Simulation summary

r²SCAN predicts that ordered Cd₀.₂Hg₀.₄Zn₀.₄Te (space group #160) has a lowest Γ-point phonon frequency excluding acoustic modes (imaginary reported as negative) of 16.85 1/cm.

PBEsol predicts that KInSe2 (space group I-4m2) has an E_form of -0.8 eV atom⁻¹.

DD-RSH-CAM predicts that F6 Sn1 Zn1 (space group #148) has a theoretical direct gap Eg,dir of 10.76 eV.

PBEsol predicts that ordered Sn₀.₅Ge₀.₅ (space group #12) has a resistivity ρ at 300 K of 13 uOhm cm.

r²SCAN gives Al2BAs3 (space group I-4m2) (-0.75% biaxial strain in the (001) plane) a lowest Γ-point phonon frequency excluding acoustic modes (imaginary reported as negative) of 93.28 1/cm, a lattice thermal conductivity (κxx + κyy + κzz)/3 at 300 K of 49.47 W/m·K, a lattice thermal conductivity perpendicular to the c axis at 300 K of 55.66 W/m·K and a directionally averaged lattice thermal conductivity at 300 K without isotope scattering of 49.85 W/m·K.

PBEsol predicts that Au3 Cu2 In1 (space group #187) has an isotropic shear modulus μ (Hill approximation) of 23.35 GPa, a Young's modulus E in the Hill approximation of 66.34 GPa, an elastic stiffness c11 of 153.7 GPa, an elastic stiffness c12 of 133.8 GPa, an elastic stiffness c13 of 116.5 GPa and an elastic stiffness c33 of 212.3 GPa.

r2SCAN+rVV10 predicts that TlCuS (space group P4/nmm) (remark: doubtful: the gap is so narrow that the bands may be inverted) has a hole conductivity effective mass (directional harmonic mean) of 0.537 m0.

LDA predicts that Li2 S2 Sr1 (space group #164) (on the lattice of Li2SrSe2) has a theoretical direct gap Eg,dir of 3.021 eV.